Computed values

gaseous ScCl3(OMe2)⁻, doublet, anion of: trichloro(dimethyl ether)scandium by ωB97X-D3(BJ) -> zero-point energy 2.317 eV